Relaxed structures from a DFT study of these cases:
- O on N's site with added H near the interface of Al2O3 on Al0.25Ga0.75N(0001)
- O on N's site near the interface of Al2O3 on Al0.25Ga0.75N(0001)

They can include metastable forms and reference structures, such as a clean host or a free molecule. Learned potentials proposed many of the starting structures, and made any amorphous part.

A periodic cell (Al71Ga56H5N74O80), relaxed in r2SCAN:
286
Lattice="11.4785 0 0 -0.4415 11.47 0 -0.3357 -0.4538 23.5157" pbc="T T T"
N 5.582 3.178 0.012
N 0.798 10.071 0.036
N 8.719 2.39 0.134
N 2.531 3.992 0.111
N 10.951 4.794 0.103
N 7.846 5.489 0.064
N 0.352 1.671 0.173
N 4.715 6.279 0.201
N 6.925 8.581 0.181
N 3.957 9.31 0.237
N 6.549 0.145 0.286
N 1.739 7.069 0.278
N 10.043 7.837 0.325
N 9.113 10.909 0.314
Al 5.197 1.449 0.678
Ga 2.182 2.167 0.689
Ga 10.47 3.004 0.722
Ga 7.351 3.713 0.677
Ga 2.565 10.596 0.717
Ga 4.323 4.452 0.757
Ga 1.221 5.242 0.801
Ga 9.573 5.994 0.808
Ga 6.541 6.754 0.78
Al 3.49 7.561 0.843
Ga 0.358 8.34 0.849
Al 5.669 9.825 0.85
Ga 10.957 11.32 0.778
Al 8.289 0.709 0.867
Ga 8.668 9.084 0.897
N 5.213 1.389 2.604
N 8.252 0.672 2.747
N 2.156 2.142 2.665
N 10.504 2.971 2.67
N 7.399 3.72 2.679
N 4.312 4.472 2.721
N 6.519 6.786 2.738
N 3.399 7.539 2.732
N 5.661 9.881 2.738
N 2.551 10.626 2.663
N 10.948 11.345 2.717
N 1.243 5.283 2.759
N 9.614 6.005 2.763
N 0.398 8.29 2.794
N 8.724 9.08 2.815
Al 3.49 0.888 3.211
Al 6.513 0.173 3.322
Ga 0.34 1.68 3.282
Ga 8.735 2.467 3.343
Ga 5.642 3.179 3.302
Ga 2.548 3.946 3.328
Ga 3.867 9.349 3.34
Ga 10.95 4.734 3.376
Ga 7.833 5.493 3.356
Ga 4.75 6.264 3.355
Al 1.685 7.026 3.378
Ga 10.071 7.798 3.382
Ga 6.95 8.568 3.403
Ga 0.816 10.107 3.382
Ga 9.17 10.88 3.389
N 3.532 0.808 5.06
N 6.545 0.164 5.228
N 0.267 1.712 5.22
N 8.784 2.473 5.308
N 5.648 3.206 5.268
N 2.536 3.894 5.312
N 10.93 4.696 5.341
N 7.814 5.537 5.313
N 4.788 6.282 5.318
N 1.667 7.003 5.281
N 10.04 7.832 5.335
N 3.839 9.362 5.296
N 0.836 10.129 5.335
N 9.184 10.831 5.347
N 6.99 8.548 5.356
Ga 2.129 2.026 5.691
Ga 8.295 0.673 5.918
Ga 5.187 1.412 5.854
Al 10.511 2.946 5.934
Ga 7.415 3.726 5.912
Ga 4.306 4.471 5.9
Ga 9.61 6.019 5.921
Al 6.526 6.792 5.908
Ga 3.429 7.564 5.919
Ga 0.356 8.322 5.931
Al 8.738 9.08 5.928
Ga 5.632 9.858 5.903
Al 2.567 10.646 5.908
Ga -0.075 -0.069 5.961
Ga 1.228 5.213 5.963
H 2.101 1.078 6.942
N 5.101 1.458 7.824
N 6.53 6.806 7.798
N 8.755 9.104 7.826
N 2.58 10.578 7.835
N -0.051 -0.013 7.936
N 8.269 0.712 7.883
N 10.504 2.905 7.861
N 7.425 3.698 7.871
N 4.241 4.485 7.85
N 1.246 5.237 7.947
N 9.615 6.012 7.868
N 3.432 7.614 7.876
N 0.342 8.327 7.885
N 5.582 9.876 7.856
Ga 5.612 3.236 8.445
Ga 4.76 6.298 8.423
Ga 6.963 8.624 8.438
Ga 6.475 0.2 8.489
Ga 3.36 0.909 8.509
O 1.958 2.399 8.51
Al 8.74 2.453 8.464
Ga 10.902 4.725 8.522
Ga 7.836 5.524 8.471
Ga 1.671 7.072 8.516
Ga 10.055 7.797 8.51
Al 3.864 9.364 8.48
Ga 0.804 10.104 8.54
Ga 9.19 10.893 8.504
Al 0.282 1.712 8.646
Al 2.569 4.067 8.613
N 4.774 6.297 10.344
N 8.768 2.476 10.352
N 5.595 3.284 10.383
N 7.809 5.544 10.422
N 6.934 8.71 10.374
N 3.851 9.421 10.376
N 6.444 0.218 10.452
N 3.356 0.9 10.485
N 2.675 4.065 10.503
N 10.872 4.702 10.496
N 1.684 7.055 10.494
N 10.057 7.767 10.46
N 0.838 10.063 10.51
N 9.203 10.89 10.45
N 0.257 1.68 10.576
Ga 7.399 3.722 10.925
Ga 1.219 5.239 10.943
Ga 5.11 1.526 11.033
Ga 2.072 2.264 11.046
Al 4.405 4.594 11.033
Ga 6.507 6.882 10.963
Ga 3.491 7.608 10.986
Ga 8.741 9.116 11.004
Al 5.589 9.919 10.992
Ga 8.264 0.69 11.063
Al 10.434 2.943 11.088
Al 2.545 10.61 11.119
Ga -0.079 -0.176 11.215
Ga 9.534 6.019 11.185
Ga 0.33 8.277 11.158
H 8.277 0.683 12.598
O 6.598 7.357 12.73
O 5.336 9.917 12.734
O 7.339 3.376 12.76
O 4.777 4.79 12.783
O 1.13 5.005 12.76
O 3.868 7.484 12.789
O 9.065 8.97 12.828
O 4.736 2.038 12.853
O 10.392 2.996 12.905
O 2.586 10.79 12.914
O 1.869 2.434 12.998
O 8.999 6.116 13.018
O -0.252 10.726 13.009
O 0.227 7.887 13.061
Al 5.697 3.396 13.641
Al 8.155 7.658 13.564
Al 0.518 3.553 13.682
Al 5.321 8.301 13.703
Al 8.749 2.865 13.776
Al 3.987 6.046 13.823
Al 0.823 6.39 13.816
Al 4.165 10.743 13.837
Al 3.318 2.175 13.988
Al 10.569 9.198 13.96
Al 1.141 11.164 14.196
O 8.689 1.283 14.627
O -0.378 5.388 14.638
O 2.401 6.18 14.673
O 5.546 0.408 14.82
Al 9.324 5.715 14.81
O 6.964 8.571 14.763
O 4.146 3.543 14.851
O 5.102 6.79 14.93
O 4.239 9.313 14.869
O 3.099 0.696 14.999
O 9.588 7.614 14.998
O 0.44 0.816 15.063
O 6.697 2.917 15.093
O 9.029 3.962 15.08
O 0.753 9.66 15.134
O 9.476 10.201 15.129
Al 10.168 0.454 15.263
Al 7.046 1.088 15.445
O 0.853 3.368 15.416
O 7.518 5.857 15.535
Al 8.003 9.552 15.854
Al 6.509 7.244 16.02
Al 7.497 4.145 16.199
Al -0.127 4.752 16.349
Al 4.509 0.761 16.359
Al 2.347 6.354 16.443
O 7.265 11.019 16.418
Al 0.551 1.937 16.562
Al 4.347 3.867 16.594
Al 4.027 9.033 16.559
O 2.511 8.104 16.745
O 10.307 1.286 16.788
O 9.735 5.705 16.843
Al 0.99 9.124 16.784
O 0.735 6.143 16.915
Al 9.642 7.485 16.921
O 6.146 1.348 17.045
O 7.982 8.18 16.994
O 3.809 2.272 17.136
O 5.928 4.425 17.235
O 5.309 7.954 17.227
O 3.267 5.117 17.299
O 10.807 8.784 17.307
O 3.95 10.665 17.298
O -0.215 3.415 17.56
O 8.484 3.706 17.682
Al 7.156 0.298 17.942
O 1.505 1.327 17.999
Al 9.606 2.389 17.961
O 1.575 9.814 18.367
Al 9.074 5.254 18.569
O 8.481 1.114 18.659
Al 3.266 2.237 18.818
O 9.726 7.137 18.884
Al 5.068 7.579 18.946
Al 10.268 9.199 18.988
Al 1.514 -0.083 19.103
Al 5.888 4.548 19.059
O 5.897 10.705 19.089
O 2.101 3.593 19.214
Al 2.925 5.22 19.247
O 8.674 10.024 19.203
Al 4.082 10.57 19.212
O -0.637 10.917 19.184
Al 0.274 3.362 19.34
O 4.647 5.918 19.306
O 3.746 8.73 19.263
O 1.692 6.563 19.366
O 3.398 0.527 19.471
O 10.554 2.059 19.488
O 4.784 3.192 19.526
O 10.638 4.847 19.505
Al 1.952 8.366 19.522
Al 9.842 0.387 19.56
O 7.525 5.131 19.577
Al -0.175 6.577 19.693
Al 7.102 9.597 19.714
O 6.503 8 19.798
O 0.13 8.432 19.953
O 1.58 -0.35 21.014
O 6.707 1.985 21.199
O 0.541 3.521 21.218
O 3.04 5.036 21.174
O 3.986 10.524 21.183
O 9.286 0.518 21.285
O 2.054 8.582 21.341
O 3.397 2.2 21.418
Al 5.222 2.847 21.41
O 5.792 4.672 21.412
Al 3.182 0.37 21.534
O 8.928 3.761 21.465
Al 7.587 5.041 21.513
O 10.827 6.29 21.46
O 7.221 9.669 21.487
O 8.02 6.834 21.603
O 4.827 7.546 21.587
O 10.008 9.186 21.599
Al 0.472 9.505 21.611
Al 2.234 3.552 21.745
Al 10.588 4.466 21.702
Al 6.626 7.981 21.749
Al 8.325 2.029 21.753
Al 4.467 5.804 21.849
Al 3.678 8.912 21.89
Al 9.628 7.453 22.013
Al 8.736 10.383 22.013
H 0.006 1.194 22.667
H 6.258 -0.348 22.777
H 1.365 6.637 22.773
N 3.163 0.419 23.511

A periodic cell (Al71Ga56H5N74O80, charge +2), relaxed in r2SCAN:
286
Lattice="11.4785 0 0 -0.4415 11.47 0 -0.3357 -0.4538 23.5157" pbc="T T T"
N 3.495 0.89 0.02
N 5.584 3.182 0.04
N 8.726 2.402 0.149
N 2.532 4.004 0.12
N 10.948 4.797 0.111
N 7.845 5.498 0.068
N 0.805 10.091 0.067
N 0.357 1.684 0.199
N 4.715 6.291 0.198
N 6.927 8.593 0.183
N 6.545 0.166 0.306
N 1.734 7.082 0.274
N 10.042 7.845 0.331
N 3.951 9.329 0.253
N 9.118 10.922 0.333
Al 5.187 1.462 0.703
Ga 2.183 2.185 0.7
Ga 10.475 3.011 0.733
Ga 7.353 3.723 0.671
Ga 4.328 4.467 0.749
Ga 2.569 10.622 0.741
Ga 1.218 5.257 0.787
Ga 9.571 6.002 0.8
Ga 6.542 6.765 0.767
Al 3.488 7.57 0.827
Ga 0.356 8.352 0.841
Al 5.674 9.839 0.839
Ga 10.959 11.338 0.794
Al 8.289 0.723 0.871
Ga 8.669 9.093 0.892
N 5.188 1.399 2.657
N 2.15 2.177 2.7
N 10.517 2.971 2.703
N 7.405 3.73 2.684
N 4.319 4.493 2.722
N 6.524 6.801 2.733
N 3.397 7.553 2.722
N 5.674 9.896 2.732
N 2.561 10.669 2.724
N 8.248 0.685 2.759
N 1.237 5.309 2.755
N 9.614 6.015 2.765
N 0.395 8.309 2.795
N 8.729 9.092 2.818
N 10.952 11.37 2.753
Al 6.511 0.185 3.318
Al 3.463 0.944 3.27
Ga 0.356 1.697 3.318
Ga 8.736 2.479 3.339
Ga 5.648 3.201 3.294
Ga 2.551 3.993 3.305
Ga 7.833 5.505 3.341
Ga 4.757 6.285 3.332
Ga 3.891 9.35 3.295
Ga 10.949 4.748 3.365
Al 1.682 7.047 3.36
Ga 10.07 7.806 3.368
Ga 6.957 8.578 3.388
Ga 0.812 10.112 3.372
Ga 9.164 10.89 3.377
N 6.528 0.181 5.231
N 3.436 0.926 5.208
N 0.32 1.711 5.328
N 8.793 2.476 5.313
N 5.656 3.226 5.266
N 2.546 3.987 5.299
N 10.93 4.7 5.339
N 7.813 5.548 5.305
N 4.795 6.314 5.304
N 1.662 7.037 5.273
N 10.042 7.84 5.335
N 3.875 9.367 5.257
N 6.997 8.562 5.352
N 0.86 10.132 5.352
N 9.184 10.837 5.35
Ga 2.109 2.196 5.755
Al 2.626 10.64 5.761
Ga -0.081 -0.103 5.938
Ga 8.292 0.684 5.903
Ga 5.208 1.451 5.868
Al 10.505 2.959 5.943
Ga 7.426 3.741 5.9
Ga 4.335 4.512 5.872
Ga 1.211 5.261 5.936
Ga 9.604 6.022 5.901
Al 6.531 6.807 5.895
Ga 3.431 7.576 5.89
Ga 0.349 8.329 5.917
Al 8.736 9.081 5.918
Ga 5.651 9.865 5.891
N 2.692 10.721 7.704
H 1.675 10.787 7.665
N 5.175 1.485 7.829
N 4.255 4.485 7.821
N 6.519 6.808 7.79
N 8.743 9.094 7.827
N 5.561 9.886 7.848
N -0.039 -0.065 7.935
N 8.274 0.713 7.873
N 10.518 2.884 7.864
N 7.445 3.7 7.861
N 1.24 5.208 7.921
N 9.6 5.98 7.852
N 3.405 7.626 7.853
N 0.307 8.271 7.889
O 2.041 2.24 7.964
Ga 5.646 3.264 8.442
Ga 4.747 6.303 8.408
Ga 6.939 8.617 8.439
Ga 6.499 0.195 8.498
Al 8.744 2.452 8.466
Al 2.573 4.012 8.49
Ga 10.894 4.712 8.518
Ga 7.82 5.518 8.469
Ga 1.671 7.036 8.521
Ga 9.988 7.732 8.515
Al 3.856 9.35 8.462
Ga 9.127 10.887 8.506
Ga 3.51 0.956 8.559
Al 0.292 1.675 8.589
Ga 0.39 9.921 8.77
N 8.769 2.46 10.348
N 4.748 6.281 10.325
N 3.821 9.423 10.344
N 5.593 3.272 10.371
N 2.64 3.966 10.377
N 7.794 5.536 10.416
N 6.916 8.704 10.369
N 9.204 10.879 10.448
N 6.439 0.21 10.452
N 3.347 0.895 10.468
N 0.298 1.678 10.505
N 10.863 4.693 10.483
N 1.676 7.024 10.485
N 10.041 7.751 10.458
N 0.8 10.021 10.583
Ga 7.397 3.715 10.927
Ga 1.221 5.193 10.907
Al 4.378 4.564 10.994
Ga 6.486 6.866 10.969
Ga 3.481 7.597 10.983
Ga 8.722 9.101 11.024
Al 5.573 9.912 10.994
Ga 8.257 0.686 11.076
Ga 5.127 1.524 11.056
Ga 2.071 2.237 11.109
Al 10.44 2.934 11.068
Al 2.535 10.592 11.122
Ga 9.515 5.998 11.197
Ga 0.308 8.197 11.221
Ga -0.112 -0.164 11.273
H 8.291 0.645 12.606
O 7.325 3.347 12.746
O 4.742 4.766 12.744
O 1.176 4.989 12.725
O 6.596 7.36 12.723
O 5.304 9.922 12.725
O 4.71 2.026 12.845
O 3.871 7.486 12.773
O 9.071 8.949 12.831
O 10.393 2.969 12.878
O 2.568 10.784 12.896
O 1.857 2.425 12.996
O 8.994 6.099 13.015
O -0.271 10.73 13.027
O 0.232 7.853 13.08
Al 5.684 3.383 13.641
Al 8.151 7.64 13.577
Al 0.486 3.585 13.699
Al 5.319 8.309 13.71
Al 8.74 2.845 13.773
Al 4 6.039 13.803
Al 0.85 6.357 13.82
Al 4.142 10.756 13.853
Al 3.301 2.171 14.01
Al 10.559 9.168 14.008
Al 1.132 11.149 14.216
O 8.691 1.264 14.616
O -0.362 5.304 14.579
O 2.425 6.162 14.657
O 5.551 0.413 14.82
O 4.151 3.538 14.841
Al 9.338 5.694 14.814
O 6.967 8.569 14.759
O 5.11 6.784 14.912
O 4.237 9.316 14.871
O 3.11 0.662 14.98
O 9.623 7.597 14.984
O 0.444 0.796 15.085
O 6.703 2.911 15.08
O 9.029 3.945 15.066
O 0.738 9.631 15.124
O 9.467 10.19 15.142
Al 10.167 0.444 15.279
O 0.885 3.348 15.415
Al 7.052 1.082 15.451
O 7.528 5.854 15.511
Al 7.992 9.55 15.87
Al 6.514 7.233 16.02
Al 7.498 4.141 16.19
Al -0.105 4.743 16.343
Al 4.527 0.759 16.371
Al 2.37 6.364 16.428
O 7.262 11.02 16.431
Al 0.555 1.933 16.574
Al 4.345 3.869 16.591
Al 4.037 9.04 16.567
O 2.526 8.11 16.737
O 10.305 1.298 16.789
O 9.755 5.689 16.808
O 0.733 6.183 16.819
Al 0.992 9.105 16.783
Al 9.658 7.472 16.922
O 6.155 1.358 17.047
O 7.991 8.158 16.98
O 3.807 2.269 17.12
O 5.928 4.433 17.22
O 5.314 7.95 17.224
O 3.259 5.115 17.295
O 10.805 8.787 17.304
O 3.959 10.67 17.306
O -0.197 3.422 17.561
O 8.486 3.713 17.673
Al 7.157 0.309 17.956
O 1.518 1.331 18.005
Al 9.604 2.395 17.967
O 1.57 9.809 18.365
Al 9.078 5.253 18.565
O 8.484 1.121 18.67
Al 3.256 2.233 18.804
O 9.726 7.108 18.86
Al 5.069 7.585 18.948
Al 5.887 4.55 19.047
Al 10.28 9.224 18.977
Al 1.524 -0.082 19.108
O 5.899 10.715 19.102
O 2.105 3.594 19.222
Al 2.922 5.225 19.247
O 8.681 10.026 19.21
Al 4.087 10.574 19.226
O -0.63 10.932 19.185
Al 0.279 3.365 19.347
O 4.646 5.922 19.307
O 1.677 6.564 19.341
O 3.744 8.734 19.27
O 3.399 0.53 19.479
O 10.558 2.068 19.488
O 4.786 3.191 19.517
O 10.64 4.843 19.511
Al 1.945 8.367 19.525
Al 9.848 0.398 19.571
O 7.522 5.131 19.572
Al -0.185 6.579 19.701
Al 7.108 9.609 19.726
O 6.5 8.013 19.806
O 0.115 8.434 19.955
O 1.582 -0.345 21.026
O 6.705 1.981 21.22
O 0.542 3.521 21.228
O 3.033 5.049 21.176
O 3.984 10.532 21.199
O 9.296 0.528 21.298
O 2.045 8.581 21.349
O 3.406 2.207 21.435
Al 5.222 2.85 21.395
O 5.789 4.672 21.418
Al 3.183 0.38 21.541
O 8.924 3.766 21.471
Al 7.585 5.046 21.501
O 10.821 6.293 21.466
O 7.232 9.677 21.499
O 8.019 6.84 21.606
O 4.824 7.558 21.598
O 10.02 9.197 21.629
Al 0.47 9.515 21.623
Al 2.236 3.558 21.744
Al 10.584 4.466 21.698
Al 6.626 7.99 21.746
Al 8.328 2.035 21.759
Al 4.467 5.812 21.839
Al 3.67 8.919 21.895
Al 9.626 7.46 22.015
Al 8.745 10.394 22.025
H 0.012 1.205 22.691
H 6.244 -0.305 22.796
H 1.359 6.652 22.768

A periodic cell (Al71Ga56H5N74O80, charge +1, net moment 1 μB), relaxed in r2SCAN:
286
Lattice="11.4785 0 0 -0.4415 11.47 0 -0.3357 -0.4538 23.5157" pbc="T T T"
N 3.495 0.884 -0.001
N 5.576 3.176 0.028
N 8.714 2.401 0.126
N 2.529 3.999 0.108
N 10.945 4.799 0.089
N 7.84 5.494 0.058
N 0.798 10.088 0.066
N 0.352 1.675 0.207
N 4.711 6.287 0.192
N 6.913 8.586 0.172
N 3.95 9.321 0.241
N 6.527 0.158 0.292
N 1.74 7.072 0.257
N 10.038 7.836 0.308
N 9.113 10.919 0.339
Al 5.175 1.459 0.705
Ga 2.192 2.179 0.686
Ga 10.46 3.018 0.706
Ga 7.343 3.721 0.669
Ga 4.323 4.463 0.749
Ga 2.577 10.619 0.724
Al 8.265 0.728 0.843
Ga 1.214 5.249 0.78
Ga 9.566 5.995 0.791
Ga 6.534 6.757 0.767
Al 3.487 7.567 0.83
Ga 0.353 8.33 0.815
Al 5.664 9.832 0.843
Ga 10.954 11.329 0.804
Ga 8.657 9.069 0.867
N 8.206 0.699 2.724
N 5.166 1.394 2.656
N 2.165 2.172 2.677
N 10.492 2.989 2.666
N 7.391 3.726 2.676
N 4.315 4.489 2.715
N 1.233 5.296 2.743
N 6.514 6.79 2.727
N 3.393 7.554 2.723
N 5.661 9.889 2.736
N 2.57 10.663 2.691
N 9.604 6.012 2.752
N 0.389 8.276 2.762
N 8.707 9.06 2.784
N 10.937 11.365 2.811
Ga 0.367 1.766 3.246
Al 6.483 0.183 3.325
Al 3.45 0.923 3.3
Ga 8.723 2.481 3.336
Ga 5.636 3.193 3.306
Ga 2.553 3.988 3.315
Ga 7.825 5.499 3.347
Ga 4.748 6.278 3.343
Ga 3.879 9.352 3.336
Ga 0.862 10.053 3.306
Ga 9.065 10.865 3.286
Ga 10.941 4.755 3.367
Al 1.684 7.029 3.362
Ga 10.063 7.797 3.365
Ga 6.937 8.563 3.394
N 6.515 0.176 5.232
N 3.407 0.881 5.239
N 0.309 1.746 5.261
N 8.788 2.471 5.303
N 5.645 3.209 5.272
N 2.544 3.975 5.293
N 10.924 4.7 5.335
N 7.81 5.541 5.307
N 4.793 6.309 5.307
N 1.661 7.031 5.267
N 10.035 7.839 5.323
N 6.985 8.554 5.349
N 3.835 9.383 5.295
N 0.84 10.102 5.291
N 9.109 10.819 5.273
Ga 10.906 11.366 5.296
Ga 2.107 2.185 5.815
Ga 8.272 0.69 5.917
Ga 5.181 1.431 5.893
Al 10.495 2.963 5.949
Ga 7.416 3.733 5.912
Ga 4.328 4.504 5.886
Ga 1.214 5.253 5.946
Ga 9.601 6.023 5.916
Al 6.528 6.8 5.905
Ga 3.428 7.573 5.912
Ga 0.341 8.313 5.938
Al 8.727 9.069 5.92
Ga 5.633 9.862 5.909
Al 2.552 10.622 5.917
H 0.228 0.003 7.185
N 4.268 4.481 7.831
N 6.54 6.805 7.795
N 8.769 9.107 7.818
N 2.564 10.604 7.828
N 8.301 0.705 7.879
N 5.152 1.448 7.851
N 10.52 2.899 7.867
N 7.448 3.695 7.87
N 1.255 5.212 7.927
N 9.624 6.016 7.862
N 3.436 7.619 7.868
N 0.357 8.318 7.891
N 5.593 9.877 7.86
O 2.022 2.265 8.002
N 0.009 -0.03 8.176
Ga 4.768 6.299 8.419
Ga 6.971 8.615 8.444
Ga 6.514 0.188 8.509
Al 8.755 2.449 8.477
Ga 5.64 3.237 8.452
Al 2.587 4.012 8.509
Ga 10.905 4.734 8.525
Ga 7.846 5.523 8.475
Ga 1.688 7.044 8.518
Ga 10.063 7.793 8.521
Al 3.876 9.362 8.477
Ga 9.171 10.873 8.53
Ga 3.462 0.859 8.566
Ga 0.87 10.029 8.641
Al 0.315 1.761 8.671
N 4.778 6.279 10.336
N 8.79 2.465 10.359
N 5.614 3.27 10.384
N 2.664 3.976 10.398
N 7.821 5.537 10.422
N 6.951 8.7 10.376
N 3.865 9.416 10.373
N 6.469 0.207 10.468
N 3.37 0.89 10.503
N 10.88 4.701 10.492
N 1.702 7.026 10.49
N 10.072 7.762 10.466
N 9.226 10.885 10.467
N 0.316 1.71 10.562
N 0.873 10.028 10.571
Ga 7.416 3.718 10.932
Ga 1.239 5.202 10.912
Al 4.4 4.566 11.001
Ga 6.514 6.866 10.968
Ga 3.505 7.594 10.987
Ga 8.756 9.105 11.025
Al 5.61 9.906 10.999
Ga 8.287 0.686 11.087
Ga 5.142 1.519 11.06
Ga 2.103 2.242 11.126
Al 10.453 2.95 11.096
Ga -0.052 -0.188 11.234
Ga 9.543 6.014 11.194
Ga 0.346 8.238 11.189
Al 2.574 10.588 11.16
H 8.302 0.682 12.619
O 1.178 4.993 12.735
O 6.615 7.345 12.731
O 5.354 9.902 12.737
O 7.344 3.366 12.761
O 4.757 4.77 12.754
O 3.886 7.477 12.787
O 9.083 8.958 12.841
O 4.734 2.036 12.864
O 10.404 2.986 12.906
O 2.612 10.792 12.941
O 1.88 2.436 13.021
O 9.012 6.102 13.022
O -0.236 10.729 13.023
O 0.244 7.87 13.076
Al 5.7 3.397 13.643
Al 8.17 7.643 13.576
Al 0.51 3.582 13.705
Al 5.339 8.284 13.71
Al 8.755 2.851 13.781
Al 4 6.03 13.816
Al 0.85 6.371 13.809
Al 4.194 10.727 13.848
Al 3.326 2.179 14.021
Al 10.584 9.188 13.983
Al 1.152 11.166 14.222
O 8.693 1.273 14.636
O -0.351 5.331 14.603
O 2.42 6.17 14.668
O 5.548 0.408 14.827
Al 9.345 5.697 14.813
O 6.979 8.558 14.766
O 4.159 3.56 14.853
O 5.119 6.769 14.924
O 4.263 9.299 14.877
O 3.094 0.707 15.028
O 9.621 7.595 14.998
O 0.442 0.808 15.08
O 6.704 2.913 15.092
O 9.039 3.948 15.081
O 0.759 9.652 15.138
O 9.481 10.191 15.141
Al 10.172 0.445 15.279
O 0.884 3.358 15.429
Al 7.05 1.086 15.453
O 7.537 5.851 15.53
Al 8.004 9.547 15.865
Al 6.521 7.23 16.025
Al 7.505 4.141 16.198
Al 4.513 0.762 16.37
Al -0.104 4.743 16.35
Al 2.364 6.36 16.436
O 7.264 11.014 16.428
Al 0.559 1.932 16.571
Al 4.354 3.876 16.599
Al 4.042 9.033 16.568
O 2.526 8.107 16.746
O 10.312 1.284 16.8
O 9.758 5.691 16.829
Al 1 9.116 16.787
O 0.741 6.16 16.875
Al 9.659 7.474 16.917
O 6.15 1.351 17.049
O 7.996 8.166 16.992
O 3.815 2.279 17.136
O 5.935 4.434 17.233
O 5.319 7.947 17.23
O 3.269 5.123 17.305
O 10.816 8.781 17.307
O 3.958 10.665 17.305
O -0.206 3.415 17.565
O 8.488 3.707 17.683
Al 7.157 0.301 17.95
O 1.516 1.335 18.012
Al 9.608 2.389 17.966
O 1.577 9.814 18.371
Al 9.08 5.252 18.567
O 8.482 1.115 18.669
Al 3.263 2.238 18.814
O 9.73 7.118 18.872
Al 5.071 7.582 18.95
Al 10.278 9.213 18.977
Al 1.521 -0.081 19.108
Al 5.89 4.55 19.055
O 5.901 10.71 19.099
O 2.105 3.597 19.22
Al 2.925 5.226 19.246
O 8.683 10.024 19.209
Al 4.087 10.572 19.219
O -0.63 10.925 19.183
Al 0.281 3.356 19.343
O 4.649 5.921 19.315
O 3.747 8.732 19.272
O 1.687 6.568 19.356
O 3.402 0.529 19.478
O 10.555 2.061 19.492
O 4.786 3.194 19.524
O 10.641 4.84 19.516
Al 1.948 8.37 19.527
Al 9.847 0.39 19.565
O 7.525 5.135 19.574
Al -0.175 6.579 19.693
Al 7.109 9.607 19.723
O 6.502 8.012 19.805
O 0.121 8.436 19.956
O 1.58 -0.342 21.023
O 6.7 1.977 21.203
O 0.541 3.514 21.221
O 3.033 5.045 21.173
O 3.988 10.529 21.191
O 9.293 0.523 21.294
O 2.045 8.589 21.349
O 3.401 2.206 21.422
Al 5.22 2.847 21.399
O 5.789 4.67 21.415
Al 3.186 0.378 21.53
O 8.921 3.764 21.458
Al 7.583 5.045 21.503
O 10.828 6.295 21.456
O 7.233 9.674 21.498
O 8.017 6.839 21.599
O 4.821 7.553 21.587
O 10.018 9.198 21.622
Al 0.468 9.517 21.617
Al 8.322 2.034 21.741
Al 2.234 3.556 21.737
Al 10.584 4.468 21.677
Al 6.621 7.986 21.741
Al 4.466 5.809 21.836
Al 3.673 8.916 21.889
Al 9.626 7.456 21.995
Al 8.744 10.393 22.026
H 0.008 1.176 22.7
H 6.207 -0.318 22.781
H 1.378 6.635 22.75
